Calculated properties

Ta3W in P4/mmm, #123
functional: rev-vdW-DF2
remark: doubtful: it includes the strain energy of another functional's geometry
mixing enthalpy (reference states: W and Ta, both in space group Im-3m): -42.06 meV atom⁻¹